Computed values

formula, space group, functional, volume per atom [Å³ per atom]
SrCaMg, #2, PBEsol, 38.4